[r2SCAN ΔSCF on r2SCAN+rVV10 geometries] bare Pt(111), Al atom (in C4H10AlO; bonded to O and C, and to 2 Pt of the surface) of the adsorbed product of the step AlMe2(OiPr) → AlMe(OiPr)* + Me*, coverage 0.94 per nm² (remark: not checked against measurements; the program warned about the relaxation's electronic state; the product may have lower forms): core-level Al 2p3/2 binding-energy shift (relative to Al bonded to O and 2 C in gaseous AlMe2(OiPr), after adding the adsorbate-free surface's work function) = -1.24 eV, initial-state part of the Al 2p3/2 shift (relative to Al bonded to O and 2 C in gaseous AlMe2(OiPr), after adding the adsorbate-free surface's work function) = 1.66 eV, final-state (screening) part of the Al 2p3/2 shift (relative to Al bonded to O and 2 C in gaseous AlMe2(OiPr), after adding the adsorbate-free surface's work function) = -2.90 eV